Simulation summary

[r²SCAN] wurtzite GaN (space group P63mc), Cl on N's site, charge +2: off-center displacement of Cl = 0.05 Å